Computed values

| formula | system | theory | remark | net s spin on the atom (in its PAW sphere) [electrons] | net p spin on the atom (in its PAW sphere) [electrons] |
|---|---|---|---|---|---|
| reduced-density amorphous InGaZnO4 (ρ = 5.53 g cm⁻³) | O atom (neighbours Zn at 1.95 Å (which has 3 O), Zn at 2.06 Å (4 O), In at 2.14 Å (6 O), In at 2.14 Å (5 O); 2.73 Å from the defect) at an O vacancy (charge +1; the missing O was bonded to 2 In, 1 Ga and 1 Zn; nearest metals Ga at 1.7 Å, Zn at 2.0 Å, In at 2.5 Å, In at 2.9 Å and Ga at 3.2 Å) | LAK on r²SCAN geometries | a learned potential made the glass; this form is never the stable one in HSE06 | 0.006 | 0.050 |